Formula, Symmetry, System, Functional, Remark, Result
bare α-Al2O3(0001), -, "Ti atom (bonded to 4 O, and to 3 O of the surface) of intact adsorbed Ti(OMe)4, coverage 0.73 per nm²", r2SCAN on r2SCAN+rVV10 geometries, "less sure, as electrons probably drifted into a level that the hole pulls down", "Ti Bader charge (core-hole state, incl. hole charge) 2.03 e; adsorbate's uptake of Bader electrons in response to core ionisation (overstates the charge transfer) 0.54"
clean Ti(0001) surface, -, "surface Ti atom (bonded to 9 Ti, and to S of the adsorbate; 0.2 Å above the adsorbate-free surface's top heavy atom; one of 2 alike) beside reacted EtSH (split into C2H5S (on Ti) and H (on Ti)), coverage 0.84 per nm²", r2SCAN on r2SCAN+rVV10 geometries, other products may be lower, "Bader effective charge of titanium in the ground state 0.31 e; Ti Bader charge (core-hole state, incl. hole charge) -0.31 e"
"Si0.5Ge0.5(100), with OH on each dimer's Si and H on its Ge, on alternate sides of the row", -, "Ti atom (in Cl3Ti; bonded to 3 Cl, and to O of the surface) of the adsorbed product of the step O-H* + TiCl4 → O-TiCl3* + HCl, coverage 0.82 per nm²", r2SCAN on r2SCAN+rVV10 geometries, "one random arrangement of the alloy; the product may have lower forms; less sure, as electrons probably drifted into a level that the hole pulls down", "Ti Bader charge (core-hole state, incl. hole charge) 1.76 e; adsorbate's uptake of Bader electrons in response to core ionisation (overstates the charge transfer) 0.84"
clean C54 TiSi₂(001) surface, -, "surface Ti atom (bonded to 7 Si, and to O of the adsorbate; 0.1 Å below the adsorbate-free surface's top heavy atom; one of 2 alike) beside reacted SO2 (split into 2 × O (on Si and Ti) and S (on Si and Ti)), coverage 0.64 per nm²", r2SCAN on r2SCAN+rVV10 geometries, "the thin slab distorts; the surface is metastable, as it has a lower form; other products may be lower", "Bader effective charge of titanium in the ground state 1.28 e; Ti Bader charge (core-hole state, incl. hole charge) 0.89 e; initial-state Ti 2p3/2 CLS range over like atoms (max − min) 0.17 eV"
bare anatase-phase TiO₂ (101) substrate, -, "surface Ti atom (bonded to 5 O, and to Cl of the adsorbate; 0.8 Å below the adsorbate-free surface's top heavy atom) beside intact adsorbed SiMe3Cl, coverage 0.86 per nm²", r2SCAN on r2SCAN+rVV10 geometries, "at best metastable, as a reacted form is lower", "Bader effective charge of titanium in the ground state 2.27 e; Ti Bader charge (core-hole state, incl. hole charge) 2.07 e"
clean TiN(100), -, "surface Ti atom (bonded to 5 N, and to N of the adsorbate; 0.1 Å below the adsorbate-free surface's top heavy atom) beside intact adsorbed HNEtMe, coverage 0.86 per nm²", r2SCAN on r2SCAN+rVV10 geometries, -, "Bader effective charge of titanium in the ground state 1.86 e; Ti Bader charge (core-hole state, incl. hole charge) 1.48 e"
amorphous InGaZnO4 with 6.9 OH per nm², -, "Ti atom (in Cl2HOTi; bonded to O and 2 Cl, and to 2 O of the surface) of the adsorbed product of the step O-TiCl3* + H2O → O-TiCl2(OH)* + HCl (earlier: TiCl4 binds at O-H and loses Cl as HCl), coverage 0.86 per nm²", r2SCAN on r2SCAN+rVV10 geometries, "one small patch, and a learned potential made the glass; the surface is metastable, as it has a lower form; the product may have lower forms; less sure, as electrons probably drifted into a level that the hole pulls down", "Ti Bader charge (core-hole state, incl. hole charge) 1.94 e; adsorbate's uptake of Bader electrons in response to core ionisation (overstates the charge transfer) 0.64"
an extra Ti atom in amorphous HfO2, -, "charge +4, mean over cells", DFT-r2SCAN, a learned potential made the glass; a saddle is unconfirmed, QTAIM charge of Ti at the transition state of migration 2.25 e; total spin moment at the transition state (TS) of the hop 0.0 μ_B; nearest-neighbour distance of Ti at the migration saddle point 1.79 Å; glass strain energy at the top of the migration barrier 9.77 eV
Ta₄N₃, "I4/mmm, No. 139", "Ti_Ta, vacancy-ordered rock-salt structure, the lowest of the inequivalent sites", DFT-r2SCAN, -, Bader charge on Ti 1.57 e; local magnetic moment on Ti 0 μ_B; trace of the relaxation volume tensor -1.7 Å³; minimum Ti-N distance 2.16 Å